Simulation summary

Compound  System  Theory  Remark  Adsorption energy (negative if bound) [eV]
(3-aminopropyl)triethoxysilane adsorbed on Si(100)-(2×1), with one Cl on each dimer atom  coverage 0.42 per nm², intact  RPBE-D3//r²SCAN+rVV10  not checked against measurements  -0.62